Computed values

We ran r²SCAN+rVV10 on the band of the Si-O stretch of OH bonded to Hf and Si (mixed with the torsion of OH bonded to Si; 2 modes per cell) at the reacting site before the step Hf-O-H* + SiH(NMe2)3 → Hf-O-SiH(NMe2)2* + HNMe2 (earlier: HfCl4 binds at O-H and loses Cl as HCl, then H2O replaces the grafted group's Cl with OH, releasing HCl (three times)) on (101) surface of α-cristobalite SiO$_{2}$ with 4.9 Q³ silanols/nm² (supercell cross-section 1.6 nm²) (remark: such values missed their lab check in r2SCAN+rVV10) and found that its min. harmonic freq. in the band is 839 1/cm, its maximum harmonic wavenumber among the band's modes is 857 1/cm, its band position in the harmonic approximation with the electric vector perpendicular to the surface is 856 1/cm and its harmonic frequency ω as probed by a surface-parallel IR field is 841 1/cm.